Computed values

When the gas-phase protolysis CrO2Cl2 + HCOOH → CrO2(HCOO)Cl + HCl is calculated with transition-state theory with Eckart tunneling on ωB97M-V//ωB97X-D3(BJ) (remark: this method missed its lab check on rates), the log10 of the reaction probability per collision (100 °C, high-pressure limit) is -14.3, the log10 of the reaction probability per collision (200 °C, high-pressure limit) is -12.4, the log10 of the reaction probability per collision (300 °C, high-pressure limit) is -11.2 and the log10 of the reaction probability per collision (400 °C, high-pressure limit) is -10.3.